Computed values

1. AgPd5Si [#123], substitutional Au impurity at the Pd site (12-fold site), 1/20 substitution: HSE06 hybrid DFT mean density of states in a window of roughly ±0.4 eV centred on EF 0.267 states/eV per atom
2. CoBa2N2 [#139], (001) facet, 6.3 Å thick layer: DFT (PBEsol) average nearest-neighbor distance 2.157 angstrom, vertical distance between the film's topmost and bottommost nuclei 3.754 angstrom, min. internuclear distance 1.698 angstrom